Rb2NaAgTiTe4 [C222] was studied in HLE17, where its harmonic mean of the directional hole effective masses equals 0.867 m_e.
LiZnSH [R-3m] was studied in r2SCAN+D3(BJ)-ATM+SOC, where its harmonic mean of the directional hole effective masses equals 0.618 m_e.
Within r2SCAN, CsCu3Se2 [P-3m1] is found to have a harmonic mean of the directional hole effective masses of 0.616 m_e.
ordered Mg0.4Zn0.6O [Imm2] was studied in r2SCAN, where its harmonic mean of the directional hole effective masses equals 1.239 m_e.
Within PBEsol, RbCdGaBr6 [P312] (remark: doubtful) is found to have a harmonic mean of the directional hole effective masses of 1.919 m_e.
Within PBEsol, Rb2KTlI4 [P2/m] (remark: doubtful) is found to have a harmonic mean of the directional hole effective masses of 1.559 m_e.
CsBiS2 [R3m] was studied in PBEsol, where its harmonic mean of the directional hole effective masses equals 1.403 m_e, its Hill-averaged shear modulus GH equals 20.81 GPa, its E_Hill equals 53.24 GPa, its elastic constant C11 equals 65.30 GPa and its elastic constant C12 equals 25.93 GPa.
MgSbSe2I [C2/m] was studied in PBEsol+D3(BJ) (remark: doubtful), where its harmonic mean of the directional hole effective masses equals 0.701 m_e.
CsYS2O8 [P-3m1] was studied in EV93 (remark: doubtful), where its harmonic mean of the directional hole effective masses equals 4.429 m_e.
Au3VS3Se [R3m] was studied in r2SCAN+SOC, where its harmonic mean of the directional hole effective masses equals 0.530 m_e.
Within r2SCAN+rVV10, AgCuHgSiTe4 [I-4] (remark: doubtful: the gap is so narrow that the bands may be inverted) is found to have a harmonic mean of the directional hole effective masses of 0.091 m_e.
Within r2SCAN, HgZn2Se3 [Imm2] is found to have a harmonic mean of the directional hole effective masses of 0.196 m_e.
Cd4S2SeTe [I-4] was studied in PBEsol, where its harmonic mean of the directional hole effective masses equals 0.207 m_e, its Hill-averaged shear modulus GH equals 15.96 GPa, its E_Hill equals 43.53 GPa, its elastic constant C11 equals 65.66 GPa and its elastic constant C12 equals 46.93 GPa.
LiCd2GaS4 [I-42m] was studied in PBEsol, where its harmonic mean of the directional hole effective masses equals 0.460 m_e, its Hill-averaged shear modulus GH equals 19.17 GPa, its E_Hill equals 51.20 GPa, its elastic constant C11 equals 67.77 GPa and its elastic constant C12 equals 41.16 GPa.
MgSbAs [I212121] was studied in r2SCAN, where its harmonic mean of the directional hole effective masses equals 0.314 m_e, its frequency of the highest optical mode at Γ in the computed cell equals 269.7 1/cm and its energy relative to the composition-weighted average of MgAs2 and MgSb2 in their I4122 forms equals -1.622 meV per atom.
Within PBEsol, SrAlGaGe2O8 [P3] (remark: doubtful) is found to have a harmonic mean of the directional hole effective masses of 5.605 m_e.
zinc zirconate [R-3] was studied in vdW-DF-cx (remark: doubtful), where its harmonic mean of the directional hole effective masses equals 1.659 m_e.
ordered GaAs0.2Sb0.8 [I-4m2] was studied in r2SCAN, where its harmonic mean of the directional hole effective masses equals 0.056 m_e, its Hill-averaged shear modulus GH equals 35.87 GPa, its E_Hill equals 89.03 GPa, its elastic constant C11 equals 112.4 GPa and its elastic constant C12 equals 19.98 GPa.
Within r2SCAN, Cd5Hg2S6Se [Imm2] is found to have a harmonic mean of the directional hole effective masses of 0.329 m_e.
Within MGGAC, ZnIn2SnP4 [I-42m] is found to have a harmonic mean of the directional hole effective masses of 0.248 m_e.
Tl2SnPbBr6 [R3] was studied in BLYP, where its harmonic mean of the directional hole effective masses equals 0.458 m_e.
Sc5AgS8 [F-43m] was studied in PBEsol, where its harmonic mean of the directional hole effective masses equals 0.811 m_e, its Hill-averaged shear modulus GH equals 20.71 GPa, its E_Hill equals 57.10 GPa, its elastic constant C11 equals 96.95 GPa and its elastic constant C12 equals 69.18 GPa.
Within PBEsol, silver hexafluorotantalate [R-3m] (remark: doubtful) is found to have a harmonic mean of the directional hole effective masses of 3.564 m_e.
Within r2SCAN, Ag2Li2SrP2 [R-3m] is found to have a harmonic mean of the directional hole effective masses of 0.303 m_e.
InAl2P3 [Imm2] (at the lattice parameters of InAl2As3) was studied in PBEsol, where its harmonic mean of the directional hole effective masses equals 0.256 m_e.
Within r2SCAN, Ca2CdSO6 [R-3] is found to have a harmonic mean of the directional hole effective masses of 2.499 m_e.
Within WC, BeZnTe2 [Pmn21] is found to have a harmonic mean of the directional hole effective masses of 0.281 m_e.
Within PBEsol, Rb2IBrF2 [Cmcm] is found to have a harmonic mean of the directional hole effective masses of 1.598 m_e, a Hill-averaged shear modulus GH of 6.93 GPa, an E_Hill of 18.63 GPa, a frequency of the highest optical mode at Γ in the computed cell of 277.9 1/cm, an energy relative to the composition-weighted average of RbBrF and RbIF in their I4/mmm forms of -11.80 meV per atom and a Poisson's ratio (Voigt–Reuss–Hill average) of 0.344.
Within HSE06, Mg2SnPbPAs3 [P1] is found to have a harmonic mean of the directional hole effective masses of 0.189 m_e and an energy relative to the composition-weighted average of Mg2Sn2PAs3 and Mg2Pb2PAs3 in their C2 forms of 0.107 meV per atom.
Cd2AlNO2 [Cmc21] was studied in r2SCAN+D3(BJ) (remark: doubtful), where its harmonic mean of the directional hole effective masses equals 2.584 m_e.
Within SG4, Rb2K2SrCa3Sb4 [Fmm2] (remark: doubtful) is found to have a harmonic mean of the directional hole effective masses of 2.311 m_e.
Na3F2Cl [P-3m1] was studied in MS1 (remark: doubtful), where its harmonic mean of the directional hole effective masses equals 1.239 m_e.